Computed values

Compound	Space group	System	Theory	Remark	Result
pristine β-Si3N4(0001)	-	band of the C-H stretch of CH3 bonded to N (the 2nd highest in wavenumber of 3 such; one mode per cell) at the reacting site after the step Hf(NEtMe)4 → Hf(NEtMe)3* + NEtMe*, computational cell 1.5 nm² in area	DFT-PBEsol	not checked against measurements; the product may have lower forms	infrared intensity (per cell, field normal to the surface) 7.4 km/mol
atomic carbon adsorbed as a layer on Mo(111)	-	slab area 1.2 × 10⁻¹⁴ cm² per cell	rev-vdW-DF2	the surface itself rearranges	work function (5.8 per nm²) 4.44 eV; mean Bader charge per adsorbate (5.8 per nm²) -1.27 e; work function (7.5 per nm²) 4.58 eV; mean Bader charge per adsorbate (7.5 per nm²) -1.24 e; work function (8.3 per nm²) 4.49 eV; mean Bader charge per adsorbate (8.3 per nm²) -1.25 e
amorphous InGaZnO_x (In/Ga/Zn molar ratio 1/3/6)	-	Ga atom (neighbours O at 1.85, 1.86, 1.87 and 1.91 Å; nearest metal Zn at 2.83 Å; 4.55 Å from the defect) at an O vacancy (charge +1; the missing O was bonded to 1 In, 1 Ga and 2 Zn; nearest metals Zn at 1.8 Å, Zn at 1.9 Å, Ga at 2.3 Å, In at 2.5 Å and Zn at 2.8 Å)	HSE06 on r²SCAN geometries	a learned potential made the glass; this form is never the stable one in HSE06	net s spin on the atom (in its PAW sphere) 0.002 electrons; net p spin on the atom (in its PAW sphere) 0.002 electrons; net d spin on the atom (in its PAW sphere) 0.000 electrons
anatase TiO2 with 1 Be for Ti and 1 interstitial Be in 16 formula units	-	lowest arrangement found, stress-free, space group P1	r²SCAN+rVV10	not checked against measurements	effective coordination number of Be 3.9; largest displacement of O from its ideal site 0.81 Å
hexagonal Tl3Lu5	No. 193	structure optimized with r2SCAN	LAK	-	product ρλ of resistivity and mean free path (constant mean free path, along a) 28.5 ×10⁻¹⁶ Ω m²; product ρλ of resistivity and mean free path (constant mean free path, along c) 29.9 ×10⁻¹⁶ Ω m²; product ρλ of resistivity and mean free path (constant mean free path, from the conductivity's mean over directions) 28.9 ×10⁻¹⁶ Ω m²
aqueous-phase scission of the germanium–tin bond in GeF3-SnH3 (a molecular model for GeSn) by the HF2⁻ ion	-	associative pathway, 3 additional explicit waters, etchant concentration 1 mol/L	ωB97M-V/C-PCM//B3LYP-D4	this method missed its lab check; B3LYP-D4 and ωB97M-V disagree, so the saddle may be misplaced	Gibbs energy barrier at 25 °C (largest rise from the reactants or any minimum reached first) 105.4 kJ/mol; log10 of the Eyring rate per bond in s⁻¹ (25 °C, 1 mol/L of etchant) -5.7
hydroxylated wurtzite ZnO(0001), with 5.6 bridging OH per nm²	-	band of the O-H stretch of OH bonded to Mo and Zn (one mode per cell) at the reacting site after the step O-H* + MoO2Cl2 → O-MoO2Cl* + HCl, 1.1 nm² cell	DFT-PBEsol	not checked against measurements; the slab has an unscreened polarization field; the product may have lower forms	infrared intensity (per cell, field normal to the surface) 0.2 km/mol
tungsten on the boron site in freestanding monolayer h-BN	-	-	DFT-HSE06	such sites, shapes and spins missed their lab check	net spin moment (charge 0) 3 μB; distance from the W atom to its nearest neighbour, N (charge 0) 1.93 Å; Bader charge of the W atom (charge 0) 1.52 e; net spin moment (charge -1) 4 μB; distance from the W atom to its nearest neighbour, N (charge -1) 2.03 Å; Bader charge of the W atom (charge -1) 0.98 e
gas-phase electron-impact dissociative ionization e + SnH3(NiPr2) → SnH3⁺ + NiPr2 + 2e	-	-	r²SCAN-D4//ωB97X-D3(BJ)	not checked against measurements	thermochemical threshold energy at 0 K 9.93 eV
bare m-HfO2(-111) surface	-	F atom (in C5HF6O2; bonded to C, and to Hf of the surface) of reacted hexafluoroacetylacetone (enol) (split into C5HF6O2 (on Hf) and H (on O)), adsorption density 0.76 nm⁻²	HSE06 ΔSCF on r²SCAN+rVV10 geometries	its lab check passed, but had no case like this; other products may be lower	core-level F 1s binding energy (from the vacuum level of the adsorbate-free surface, calibrated to one measured line) 693.77 eV
rutile SnO2	P42/mnm	Re on Sn's site, charge +3	DFT-r2SCAN	such values missed their lab check, which had only other elements	initial-state Sn 3d binding-energy shift from the perfect crystal (mean over 2 atoms 3.2 Å from the defect's centre) 1.52 eV
stepped Ru(10-15) slab with one Cl-for-Ru substitution in its topmost atomic plane	-	Cl moves off-site on relaxation	rev-vdW-DF2	this method missed its lab check on pure metals	substitution energy (Cl taken from gaseous HCl minus ½ H2, Ru returned to solid Ru) -1.29 eV; segregation energy (from the like site 3.9 Å deep, negative if this site is favored) -5.47 eV